{"compound": "ditantalum nitride", "space_group": "No. 162", "system": "Ta-site Cr", "method": "PBEsol on r2SCAN geometries", "local magnetic moment on Cr [μ_B]": 1.43}